Computed values

| compound | space group | functional | energy relative to the composition-weighted average of ZnTe and ZnO in their F-43m forms [meV per atom] |
|---|---|---|---|
| cubic Zn4Te3O | P-43m, cubic | PBE | 190.4 |
| cubic Zn4TeO3 | P-43m, cubic | PET-OMat-S (machine-learned potential) | 249.1 |